DFT results

Crystal  Space group  Functional  Energy of formation [eV per atom]
orthorhombic OsYbB4  Pbam  r²SCAN  -0.58
tetragonal Ga9K2Fr  I-4m2  r²SCAN  -0.20
rhombohedral Mg3La6N  R-3m  r²SCAN  -0.32
triclinic Pd2Mn2Li8O11  P1  r2SCAN+U  -1.82
cubic MnK3H6  Fm-3m  r²SCAN  -0.23
trigonal HfCoBr6  P-31c  r2SCAN+U+rVV10  -1.24
libethenite-type Zn2PO5H  -  r²SCAN  -1.92
Sc2AgSi3  Fmmm  r²SCAN  -0.48
tetragonal VSrH2O  I4/mcm  r²SCAN  -1.40
monoclinic RuHgBr6  C2/m  r2SCAN+rVV10  -0.40
Ti2Pd3Sn  P-3m1  r²SCAN  -0.57
tetragonal SnAu2SrGe  P4/nmm  r²SCAN  -0.55
triclinic C5H5ON3  P-1  r2SCAN+rVV10  -0.17
orthorhombic Cu10Ni2Ca  Fmmm  r²SCAN  -0.03
monoclinic MnSc2Ge2  C2/m  r²SCAN  -0.74
tetragonal CuFeCaC  P4/nmm  r²SCAN  0.05
tetragonal Al2PtLaSi  I4mm  r²SCAN  -1.03
monoclinic RbCsGeO2Se  C2/m  r2SCAN+rVV10  -1.64
MgWRh2  P4/mmm  r²SCAN  -0.33
tetragonal Ni4ZrB4  P42/nmc  r²SCAN  -0.46
monoclinic AlZnCu  P21/m  r²SCAN  -0.10
Sr2CeMgS5  Cmc21  r²SCAN  -2.11
orthorhombic Ni2LaSr  Amm2  r²SCAN  -0.09
trigonal PuSrRbCl6  P-31c  r2SCAN+rVV10  -2.56
SrY2AgAu2In3  Amm2  r²SCAN  -0.70
monoclinic Zn11CuNb  C2/m  r²SCAN  -0.06
monoclinic UPa2Cs2Se6  C2/m  r2SCAN+rVV10  -1.61
Fe2Rh  Cmcm  r²SCAN  -0.19
monoclinic Sr3KBr7  C2/m  r2SCAN+rVV10  -2.29
orthorhombic BiMg5La6  Cmmm  r²SCAN  -0.28
hexagonal Ga3Rh2NiHf3  P-62m  r²SCAN  -0.81
monoclinic Li2FeC2O6  P21/c  r2SCAN+U  -1.82